DFT results

Q: What does PBEsol give for the (110) surface of lanthanum rhodium germanide LaRhGe (I4$_{1}$md) (t$_{film}$ = 4.6 Å)?
A: The computed band gap is 0.00 eV.

Task: estimate the BEEF-vdW result for the (100) surface of Au2Zn2In (I4/mmm) (9.2 Å film).
Answer: computed band gap 0.00 eV